Within r2SCAN+rVV10, WSe2 on WSeS is found to have an E$_{bind}$ of 17.6 meV Å⁻², a vertical distance between the layers of 3.49 Å and an interface dipole potential step of -0.0469 eV. MoTe$_{2}$/PtSSe bilayer was studied in r2SCAN+rVV10, where its E$_{bind}$ equals 15.8 meV Å⁻², its vertical distance between the layers equals 3.69 Å and its interface dipole potential step equals -0.0973 eV. PtSeS/InSe bilayer was studied in r2SCAN+rVV10, where its E$_{bind}$ equals 13.0 meV Å⁻², its vertical distance between the layers equals 3.36 Å and its interface dipole potential step equals 0.0848 eV. Within r2SCAN+rVV10, PtS$_{2}$/WS$_{2}$ bilayer is found to have an E$_{bind}$ of 16.2 meV Å⁻², a vertical distance between the layers of 3.41 Å and an interface dipole potential step of 0.0348 eV.